Computed values

LDA run on HfNiBi2 (P3m1) finished: magnetic moment per atom = 0.00 μ_B/atom
r²SCAN run on NaLi3S2O8 (P3, no. 143) finished: magnetic moment per atom = 0.00 μ_B/atom
r²SCAN run on AuNiSb2 (P-3m1, no. 164) finished: magnetic moment per atom = 0.00 μ_B/atom
r²SCAN run on CdBa8Te3O18 (P21/c, no. 14) finished: magnetic moment per atom = 0.00 μ_B/atom
r²SCAN+D4 run on γ-GaSe (R3m) finished: magnetic moment per atom = 0.00 μ_B/atom
r²SCAN run on AgHoPF (P4/nmm, no. 129) (remark: 4f moments left out) finished: magnetic moment per atom = 0.00 μ_B/atom
r²SCAN run on VNaF6 (P312, no. 149) finished: magnetic moment per atom = 0.00 μ_B/atom
r²SCAN+rVV10 run on Tl2K2SiTe4 (Cc, no. 9) finished: magnetic moment per atom = 0.00 μ_B/atom
vdW-DF3-opt2 run on HgPO2F2 (P-1) finished: magnetic moment per atom = 0.00 μ_B/atom
r²SCAN+rVV10 run on NH4Na2I3 (Imm2, no. 44) finished: magnetic moment per atom = 0.00 μ_B/atom
r²SCAN run on TiSc2B4H2 (R-3m, no. 166) finished: magnetic moment per atom = 0.00 μ_B/atom
r²SCAN run on AlReSi (Ibam, no. 72) finished: magnetic moment per atom = 0.00 μ_B/atom